Calculated properties

| compound | system | theory | remark | H–Al bond length of the newly formed bond in the product [Å] |
|---|---|---|---|---|
| OH-terminated amorphous Al2O3 (7.2 OH nm⁻²) | reaction C4H12NOSi* + H2 → C4H13NOSi + H* at a full inhibitor layer of bis(dimethylamino)dimethylsilane (bound by SiMe2(NMe2)2 + H* → SiC4H12N* + C2H7N; 1.8 per nm²), 1.11 nm² supercell | r2SCAN+rVV10 | one patch of a glass that a learned potential made; the slab has a lower form | 1.64 |